Simulation summary

Within PBE+D3, the neutral Rb self-interstitial (Rb$_{i}$) in cubic Cs1 H4 Rb3 (Pm$\bar{3}$m, No. 221) (32-atom supercell, referenced to the pure elements) (remark: doubtful: it includes the strain energy of another functional's geometry) is found to have a defect formation energy of 2.3 eV.
A (110) slab of diamond (carbon) (H-terminated 18.9 Å slab) was studied in HSE06@PBE, where its CBM depth below vacuum equals 0.8 eV.